Computed values

orthorhombic Ga₂RhY (No. 63) by DFT-r2SCAN -> states at the Fermi level per eV per atom of its element (Y 4d) 0.82, states at the Fermi level per eV per atom of its element (Rh 4d) 0.54, states at the Fermi level per eV per atom of its element (Ga 4s) 0.050, states at the Fermi level per eV per atom of its element (Ga 4p) 0.48